Q: What does one-shot HSE06 on r2SCAN+rVV10 orbitals and geometries give for a free-standing Hf₀.₅Zr₀.₅O₂ slab (parent phase: tetragonal P42/nmc, orientation: (101), cation layers: 6) (indexed on a 3.6 × 3.6 × 5.2 Å cell, Hf and Zr in alternate planes, with 2 H2O taken up on each face, doped with 1 La for Hf and 1 interstitial H per 45 Å² cell, dopants in the second cation layer at the face with the higher vacuum level before doping) (remark: not checked against measurements; sensitive to the arrangement of H; the k-mesh can miss a band edge)?
A: The ionisation energy at the face with the higher vacuum level before doping is 7.61 eV, the vacuum level minus VBM at the face whose vacuum level was lower before doping is 7.66 eV, the electron affinity at the face with the higher pre-doping vacuum level is 1.92 eV, the χ at the face whose vacuum level was lower before doping is 1.96 eV and the theoretical energy band gap (counting any surface states) is 5.70 eV.

Q: What does DFT-r2SCAN give for the recoil ejection of Pd from the surface of bare Pd(111) surface (kick along the outward normal to the outermost Pd, 9 Pd-Pd bonds to the surface, 0.79 nm² cell at 0 K) (remark: this method missed its lab check on differences between elements' cohesive energies; r2SCAN probably overstates the slab's magnetism)?
A: The rigid dissociation energy for loss of neutral Pd (no atoms relaxed) is 5.22 eV.